## vacancy-ordered double perovskite cesium hexabromostannate (#225)
DFT (LDA) results
calculated Eg: 0.64 eV

## SnGeSi2O8 (#71), [001]–[100] shear strain: +4.5%
DFT-PBEsol results
hole effective mass mh* harmonically averaged over directions: 1.307 m₀
ΔE vs. the undeformed cell: 6.213 meV atom⁻¹
shear stress component: 4.734 GPa